Simulation summary

niobium diselenide, sheet, bilayer, one layer rotated by 180°, Se directly above Nb by SCAN -> work function 5.67 eV
Ga2V4PN in P-6m2, #187, periodic 2/2 multilayer by PBE -> density 6.060 g/cm³, mean distance to the nearest neighbour 2.283 Å, lattice constant a 3.102 Å, lattice constant c 25.53 Å, mean distance from N to its 6 nearest neighbours 2.029 Å, mean distance from P to its 6 nearest neighbours 2.270 Å
CrW2NbAsP in P4mm, #99, periodic 1/1 multilayer by PBE -> formation energy -0.15 eV per atom
Cu2CeSiGe in I4mm, #107 by PBEsol -> volume 16.4 Å³ per atom
ordered In0.5Ga0.5O, sheet, bilayer, one layer rotated by 180°, O at the hollow site by HSE03 (remark: doubtful: differences from other cells or methods may come from unequal k-meshes, smearings or other settings) -> calculated smallest direct gap 1.364 eV
lead chloride, sheet, 2L, parallel, top-layer Cl over bottom-layer Pb by HSE06@PBE -> calculated band gap 3.99 eV
gallium selenide, sheet, bilayer, one layer rotated by 180°, Se at the hollow site by r²SCAN+D3(BJ) -> binding energy of the two layers 0.251 J/m²
indium monotelluride, sheet by PBE+D3(BJ) -> ionization potential 5.47 eV
SiGe in I-4m2, 3 + 3 superlattice by r²SCAN -> calculated band gap 0.66 eV [lab value: Si0.5Ge0.5 (alloy, amorphous): optical gap = 1.43 eV (film, hydrogenated a-Si,Ge:H, about 50 at.% Ge, magnetron sputtered, Tauc plot)]
MgCd2N2 in I4/mmm, #139 by PBEsol -> volume 15.0 Å³ per atom
TaWGeSi3 in Cm by PET-MAD-S 1.6 (machine-learned potential) -> formation energy -0.24 eV per atom
ordered In0.5Ga0.5S, sheet, two monolayers stacked with a 180° twist, sulfur above sulfur by PBE+D3(BJ) -> binding energy of the two layers 0.185 J/m²
CoMoTa2 in Fm-3m, #225 by LDA (remark: doubtful: it includes the strain energy of another functional's geometry) -> formation energy -0.11 eV per atom
NbYN2Se in P-6m2, #187 by r²SCAN (remark: doubtful) -> density of states within about 0.4 eV of the Fermi level 0.086 states/eV per atom
LiBiTe2 in I41/amd by PBEsol (remark: doubtful: the gap is so narrow that the bands may be inverted) -> mean electron effective mass 0.05 electron masses
MgLa2O4 in I4/mmm by MACE-MPA-0 (machine-learned potential) -> formation energy -3.31 eV per atom
BeSiCS, sheet by r²SCAN (remark: doubtful) -> electron affinity 4.33 eV
GaAlIn4As4Sb2 in P3m1, #156, periodic 1/1 multilayer by PET-MAD-S 1.6 (machine-learned potential) -> formation energy -0.35 eV per atom
ordered Ta0.5Nb0.5MoAs2 in P-1, #2, periodic 2/2 multilayer by PBE -> calculated band gap 0.00 eV
cubic aluminum phosphide by SevenNet-0 (machine-learned potential) -> formation energy -0.65 eV per atom [lab value: formation enthalpy = -39.8 kcal/mol (298 K)]
titanium disulfide, sheet, 2L, parallel, top-layer S over bottom-layer Ti by vdW-DF2 -> electron affinity 5.92 eV
NiCoSi2Ge2 in R3m, #160, periodic 2/2 multilayer by LDA (remark: doubtful: the average over energy may be far from the value at the Fermi level itself, and can even change the other way) -> density of states within about 0.4 eV of the Fermi level 0.254 states/eV per atom
anatase-type ZrO2 in I41/amd by PBEsol -> mean electronic relative permittivity 4.485 [lab value: ZrO2 (tetragonal, P42/nmc): electronic permittivity = 4.9 (orientation average)]
WSSe, sheet by LDA (remark: doubtful: it includes the strain energy of another functional's geometry) -> formation energy -0.76 eV per atom